Within r2SCAN shifted to the HSE06 gap, YAcGeO5 in C2/c is found to have a threshold energy for direct absorption of 1 per micrometer of 5.30 eV, a calculated energy difference ΔE (absorption onset minus band gap) of 0.33 eV, a threshold energy for direct absorption of 10 per micrometer of 6.68 eV, an α_dir(589 nm) of 0.00 per μm and a theoretical maximum power conversion efficiency of a 0.5 μm thick solar cell from direct absorption of 0.0 %.

Within r2SCAN+rVV10 shifted to the HSE06 gap, monoclinic C4H14CdCl2N2O5S in P2_1, No. 4 is found to have a threshold energy for direct absorption of 1 per micrometer of 6.41 eV, a calculated energy difference ΔE (absorption onset minus band gap) of 0.49 eV, a threshold energy for direct absorption of 10 per micrometer of 6.91 eV, an α_dir(589 nm) of 0.00 per μm and a theoretical maximum power conversion efficiency of a 0.5 μm thick solar cell from direct absorption of 0.0 %.

Within r2SCAN shifted to the HSE06 gap, monoclinic CdSbO2Cl in P2_1/m, No. 11 is found to have a threshold energy for direct absorption of 1 per micrometer of 3.65 eV, a calculated energy difference ΔE (absorption onset minus band gap) of 0.16 eV, a threshold energy for direct absorption of 10 per micrometer of 4.90 eV, an α_dir(589 nm) of 0.00 per μm and a theoretical maximum power conversion efficiency of a 0.5 μm thick solar cell from direct absorption of 0.7 %.

orthorhombic MoKSbO6 in Ima2, No. 46 was studied in r2SCAN shifted to the HSE06 gap, where its threshold energy for direct absorption of 1 per micrometer equals 3.98 eV, its calculated energy difference ΔE (absorption onset minus band gap) equals 0.06 eV, its threshold energy for direct absorption of 10 per micrometer equals 4.16 eV, its α_dir(589 nm) equals 0.00 per μm and its theoretical maximum power conversion efficiency of a 0.5 μm thick solar cell from direct absorption equals 0.0 %.

Ba4AlNbO8 in Cmmm was studied in r2SCAN shifted to the HSE06 gap, where its threshold energy for direct absorption of 1 per micrometer equals 4.38 eV, its calculated energy difference ΔE (absorption onset minus band gap) equals 0.25 eV, its threshold energy for direct absorption of 10 per micrometer equals 4.75 eV, its α_dir(589 nm) equals 0.00 per μm and its theoretical maximum power conversion efficiency of a 0.5 μm thick solar cell from direct absorption equals 0.0 %.

Within r2SCAN+rVV10 shifted to the HSE06 gap, monoclinic GeH2I2 in C2/m, No. 12 is found to have a threshold energy for direct absorption of 1 per micrometer of 3.16 eV, a calculated energy difference ΔE (absorption onset minus band gap) of 0.39 eV, a threshold energy for direct absorption of 10 per micrometer of 3.18 eV, an α_dir(589 nm) of 0.00 per μm and a theoretical maximum power conversion efficiency of a 0.5 μm thick solar cell from direct absorption of 2.6 %.

Within r2SCAN shifted to the HSE06 gap, K5InMo4O16 in C2/c is found to have a threshold energy for direct absorption of 1 per micrometer of 5.23 eV, a calculated energy difference ΔE (absorption onset minus band gap) of 0.18 eV, a threshold energy for direct absorption of 10 per micrometer of 5.72 eV, an α_dir(589 nm) of 0.00 per μm and a theoretical maximum power conversion efficiency of a 0.5 μm thick solar cell from direct absorption of 0.0 %.

FrCuO2 in Cmcm was studied in r2SCAN shifted to the HSE06 gap, where its threshold energy for direct absorption of 1 per micrometer equals 3.37 eV, its calculated energy difference ΔE (absorption onset minus band gap) equals 0.42 eV, its threshold energy for direct absorption of 10 per micrometer equals 4.23 eV, its α_dir(589 nm) equals 0.00 per μm and its theoretical maximum power conversion efficiency of a 0.5 μm thick solar cell from direct absorption equals 1.5 %.

Within r2SCAN+rVV10 shifted to the HSE06 gap, monoclinic MgB12H12 in Cc, No. 9 is found to have a threshold energy for direct absorption of 1 per micrometer of 6.22 eV, a calculated energy difference ΔE (absorption onset minus band gap) of 0.23 eV, a threshold energy for direct absorption of 10 per micrometer of 6.52 eV, an α_dir(589 nm) of 0.00 per μm and a theoretical maximum power conversion efficiency of a 0.5 μm thick solar cell from direct absorption of 0.0 %.

Within r2SCAN+rVV10 shifted to the HSE06 gap, Tl2PaBr6 in P21/c is found to have a threshold energy for direct absorption of 1 per micrometer of 4.26 eV, a calculated energy difference ΔE (absorption onset minus band gap) of 1.03 eV, a threshold energy for direct absorption of 10 per micrometer of 5.88 eV, an α_dir(589 nm) of 0.00 per μm and a theoretical maximum power conversion efficiency of a 0.5 μm thick solar cell from direct absorption of 0.3 %.

monoclinic K3CrP2O8 in C2/m, No. 12 was studied in r2SCAN+U shifted to the HSE06 gap, where its threshold energy for direct absorption of 1 per micrometer equals 5.17 eV, its calculated energy difference ΔE (absorption onset minus band gap) equals 0.17 eV, its threshold energy for direct absorption of 10 per micrometer equals 5.70 eV, its α_dir(589 nm) equals 0.00 per μm and its theoretical maximum power conversion efficiency of a 0.5 μm thick solar cell from direct absorption equals 0.0 %.

Within r2SCAN+rVV10 shifted to the HSE06 gap, CsNaTcBr6 in P-31c is found to have a threshold energy for direct absorption of 1 per micrometer of 3.07 eV, a calculated energy difference ΔE (absorption onset minus band gap) of 0.07 eV, a threshold energy for direct absorption of 10 per micrometer of 3.18 eV, an α_dir(589 nm) of 0.00 per μm and a theoretical maximum power conversion efficiency of a 0.5 μm thick solar cell from direct absorption of 3.9 %.

monoclinic UTb2K2S6 in C2/m, No. 12 was studied in r2SCAN+rVV10 shifted to the HSE06 gap (remark: 4f levels left out), where its threshold energy for direct absorption of 1 per micrometer equals 2.90 eV, its calculated energy difference ΔE (absorption onset minus band gap) equals 0.09 eV, its threshold energy for direct absorption of 10 per micrometer equals 4.53 eV, its α_dir(589 nm) equals 0.00 per μm and its theoretical maximum power conversion efficiency of a 0.5 μm thick solar cell from direct absorption equals 3.5 %.

monoclinic NpK2CsO4 in C2/m, No. 12 was studied in r2SCAN shifted to the HSE06 gap, where its threshold energy for direct absorption of 1 per micrometer equals 3.11 eV, its calculated energy difference ΔE (absorption onset minus band gap) equals 0.32 eV, its threshold energy for direct absorption of 10 per micrometer equals 3.15 eV, its α_dir(589 nm) equals 0.00 per μm and its theoretical maximum power conversion efficiency of a 0.5 μm thick solar cell from direct absorption equals 3.0 %.

Within r2SCAN shifted to the HSE06 gap, rhombohedral Cs3TeO3F3 in R3, No. 146 is found to have a threshold energy for direct absorption of 1 per micrometer of 5.21 eV, a calculated energy difference ΔE (absorption onset minus band gap) of 0.43 eV, a threshold energy for direct absorption of 10 per micrometer of 5.91 eV, an α_dir(589 nm) of 0.00 per μm and a theoretical maximum power conversion efficiency of a 0.5 μm thick solar cell from direct absorption of 0.0 %.

Within r2SCAN+U shifted to the HSE06 gap, TlFeAlF6 in C2 is found to have a threshold energy for direct absorption of 1 per micrometer of 6.05 eV, a calculated energy difference ΔE (absorption onset minus band gap) of 2.05 eV, a threshold energy for direct absorption of 10 per micrometer of 6.48 eV, an α_dir(589 nm) of 0.00 per μm and a theoretical maximum power conversion efficiency of a 0.5 μm thick solar cell from direct absorption of 0.0 %.

monoclinic In3TlBr8 in C2/m, No. 12 was studied in r2SCAN+rVV10 shifted to the HSE06 gap, where its threshold energy for direct absorption of 1 per micrometer equals 3.37 eV, its calculated energy difference ΔE (absorption onset minus band gap) equals 0.03 eV, its threshold energy for direct absorption of 10 per micrometer equals 4.32 eV, its α_dir(589 nm) equals 0.00 per μm and its theoretical maximum power conversion efficiency of a 0.5 μm thick solar cell from direct absorption equals 1.8 %.

tetragonal Sc2Pr2SrO7 in I4/mmm, No. 139 was studied in r2SCAN shifted to the HSE06 gap (remark: 4f levels left out), where its threshold energy for direct absorption of 1 per micrometer equals 5.66 eV, its calculated energy difference ΔE (absorption onset minus band gap) equals 0.59 eV, its threshold energy for direct absorption of 10 per micrometer equals 6.22 eV, its α_dir(589 nm) equals 0.00 per μm and its theoretical maximum power conversion efficiency of a 0.5 μm thick solar cell from direct absorption equals 0.0 %.

rhombohedral PdMgLa2O6 in R-3, No. 148 was studied in r2SCAN shifted to the HSE06 gap, where its threshold energy for direct absorption of 1 per micrometer equals 3.77 eV, its calculated energy difference ΔE (absorption onset minus band gap) equals 0.26 eV, its threshold energy for direct absorption of 10 per micrometer equals 3.97 eV, its α_dir(589 nm) equals 0.00 per μm and its theoretical maximum power conversion efficiency of a 0.5 μm thick solar cell from direct absorption equals 0.5 %.

Within r2SCAN+U+rVV10 shifted to the HSE06 gap, tetragonal MoFr2OCl5 in I4mm, No. 107 is found to have a threshold energy for direct absorption of 1 per micrometer of 3.33 eV, a calculated energy difference ΔE (absorption onset minus band gap) of 0.40 eV, a threshold energy for direct absorption of 10 per micrometer of 4.32 eV, an α_dir(589 nm) of 0.00 per μm and a theoretical maximum power conversion efficiency of a 0.5 μm thick solar cell from direct absorption of 2.1 %.

Within r2SCAN shifted to the HSE06 gap, YScO2Se in P21/m is found to have a threshold energy for direct absorption of 1 per micrometer of 3.83 eV, a calculated energy difference ΔE (absorption onset minus band gap) of 0.58 eV, a threshold energy for direct absorption of 10 per micrometer of 4.34 eV, an α_dir(589 nm) of 0.00 per μm and a theoretical maximum power conversion efficiency of a 0.5 μm thick solar cell from direct absorption of 0.2 %.

Within r2SCAN shifted to the HSE06 gap, trigonal TaPaCdO6 in P-31c, No. 163 is found to have a threshold energy for direct absorption of 1 per micrometer of 4.95 eV, a calculated energy difference ΔE (absorption onset minus band gap) of 0.16 eV, a threshold energy for direct absorption of 10 per micrometer of 5.32 eV, an α_dir(589 nm) of 0.00 per μm and a theoretical maximum power conversion efficiency of a 0.5 μm thick solar cell from direct absorption of 0.0 %.

Within r2SCAN+rVV10 shifted to the HSE06 gap, Ca2BrClF2 in P4mm is found to have a threshold energy for direct absorption of 1 per micrometer of 6.95 eV, a calculated energy difference ΔE (absorption onset minus band gap) of 0.17 eV, a threshold energy for direct absorption of 10 per micrometer of 7.63 eV, an α_dir(589 nm) of 0.00 per μm and a theoretical maximum power conversion efficiency of a 0.5 μm thick solar cell from direct absorption of 0.0 %.

Cs2Li3AlO4 in Ibam was studied in r2SCAN shifted to the HSE06 gap, where its threshold energy for direct absorption of 1 per micrometer equals 6.11 eV, its calculated energy difference ΔE (absorption onset minus band gap) equals 0.40 eV, its threshold energy for direct absorption of 10 per micrometer equals 6.59 eV, its α_dir(589 nm) equals 0.00 per μm and its theoretical maximum power conversion efficiency of a 0.5 μm thick solar cell from direct absorption equals 0.0 %.